Computed values

Calculations on v_In^0 in Al1 B1 In1 Sb3 [Imm2] (supercell size: 30 atoms, reference: pure elements) with LDA (remark: doubtful: it includes the strain energy of another functional's geometry) yield an E_f of 0.9 eV. With r2SCAN, we obtain for v_Cu^0 in a sheet of copper monoiodide (36-atom simulation cell, I-rich chemical potentials) an E_f of -0.7 eV. With vdW-DF, we obtain for v_Se^0 (site 4 of 4) in ordered Hf0.25Zr0.75SSe [P1] (supercell size: 24 atoms, reference: pure elements) (remark: doubtful: it includes the strain energy of another functional's geometry) an E_f of 3.3 eV. Calculations on Ti_Pt^0 in Pt1 S3 Se1 Ti1 [Cm] (supercell size: 36 atoms, reference: pure elements) with rVV10 yield an E_f of -2.7 eV.